At the DFT (PBEsol) level, PtNiGeSi (P21) (-2.25% uniaxial strain along [100]) shows a density of electronic states g(E) within roughly 0.2 eV on either side of the Fermi level of 0.444 states/eV per atom.